r²SCAN+rVV10 predicts that the band of the rock of CH3 bonded to N (mixed with the bend of OH bonded to Si; umbrella of CH3 bonded to Si; the highest in wavenumber of 4 such; one mode per cell) at the reacting site after the step O-H* + SiMe2(NMe2)2 → O-SiMe2(NMe2)* + HNMe2 on OH-terminated α-cristobalite SiO$_2$(101) with 4.9 single Si-OH groups per nm² (1.6 nm² surface cell) (remark: the product may have lower forms) has a share of the named motion in the band of 30 %.